DFT results

trigonal CaV2PdO8 [P-3, no. 147] by r²SCAN → theoretical bandgap energy 2.16 eV
rhombohedral CdCu3O4 [R3m, no. 160] by LDA → theoretical bandgap energy 0.00 eV
NiAsS [Pmn21] by r²SCAN (remark: without LO-TO splitting) → highest Γ-point phonon frequency 347 1/cm
orthorhombic AgAl3 [Pmmm, no. 47] by r²SCAN → ρ_calc 4.799 g/cc, nearest-neighbor distance averaged over all atoms 2.812 angstrom, a-axis length 2.812 angstrom, b-axis lattice constant 4.029 angstrom, average Ag-site bond length (12 nearest neighbors) 2.860 angstrom
antiperovskite Mg3NSb, -0.8% biaxial strain in the (001) plane by r²SCAN → ρ_calc 4.286 g/cc, nearest-neighbor distance averaged over all atoms 2.337 angstrom, minimum first-shell distance around Sb 3.044 angstrom, largest Sb–ligand distance in the first coordination shell 3.064 angstrom, relative change in the (001) interplanar spacing 0.517 %
tetragonal BaAu2O2 [I41/amd, no. 141] by DD-r2SCANH → theoretical bandgap energy 3.05 eV
Cd2SnSiBi4 [I-42m] by r²SCAN (remark: without LO-TO splitting) → highest Γ-point phonon frequency 296 1/cm
HfTaGaC [P-3m1] by PET-MAD-S 1.6 (machine-learned potential) → softest optical mode frequency at q = 0 (negative if unstable) 59.23 1/cm
monoclinic Li2TeIBr5 [Cm, no. 8], +1% uniaxial strain along [100] by ωB97X → theoretical min. direct gap 6.707 eV
monoclinic Li2YSbTe2Se2 [P2/m, no. 10] by LDA (remark: doubtful: the cell and its end members may not have kept one structure) → mixing energy relative to Li2YSbTe4 and Li2YSbSe4 in the P2/m structure 46.39 meV per atom
tetragonal YAg2Zn2 [I4/mmm, no. 139] by r²SCAN → mean atomic volume 19.2 Å^3/atom
Ba4Tl3InBi3As [Cm] by r²SCAN → polycrystalline P-wave velocity 2.654 km s⁻¹, transverse elastic wave velocity in the polycrystal 1.489 km s⁻¹, Debye temperature from elastic constants 145.7 K